First-principles data

LDA run on Ge3Si7 (Cm, No. 8), P_Si defect (site 6 of 7), 1 in every 21 substituted finished: ΔE_sub = 0.2 eV